According to PBE+D3(BJ), Bi$_{2}$Sb$_{2}$SeTe$_{5}$ [Cm, no. 8] has a formation enthalpy of -0.1 eV atom⁻¹.
According to PBEsol, AgAlW2O8 [C2/c] has a formation enthalpy of -2.1 eV atom⁻¹.
At the PBE level, GaAgKCsCl$_{6}$ [P4$_{2}$/mmc, no. 131] (remark: doubtful: it includes the strain energy of another functional's geometry) shows a formation enthalpy of -1.5 eV atom⁻¹.
According to LDA, Nb$_{4}$CN$_{3}$ [P-3m1, no. 164] (remark: doubtful: it includes the strain energy of another functional's geometry) has a formation enthalpy of -1.2 eV atom⁻¹.
At the LAK level, Al$_{6}$P$_{4}$SbAs [Pm, no. 6] (remark: doubtful: it includes the strain energy of another functional's geometry) shows a formation enthalpy of -0.6 eV atom⁻¹.
According to PBE, NbCu5 [R-3c] has a formation enthalpy of 0.1 eV atom⁻¹.
According to PET-MAD-S 1.6 (machine-learned potential), Mo$_{5}$W$_{3}$ [C2/m, no. 12] has a formation enthalpy of 0.0 eV atom⁻¹.
According to optB88-vdW, Zn$_{3}$PbTe$_{4}$ [P3m1, no. 156] has a formation enthalpy of -0.4 eV atom⁻¹.
At the r2SCAN level, TiHf$_{2}$O$_{6}$ [P-3m1, no. 164] shows a formation enthalpy of -3.5 eV atom⁻¹.
At the TPSS level, Al$_{3}$B$_{3}$N$_{5}$Sb [P3m1, no. 156] (remark: doubtful: it includes the strain energy of another functional's geometry) shows a formation enthalpy of -0.1 eV atom⁻¹.
At the r2SCAN+D4 level, AuGa3 [P63/mmc] (remark: doubtful: it includes the strain energy of another functional's geometry) shows a formation enthalpy of 0.1 eV atom⁻¹.
At the r2SCAN level, LaBiAl2O6 [I-42m] shows a formation enthalpy of -3.0 eV atom⁻¹.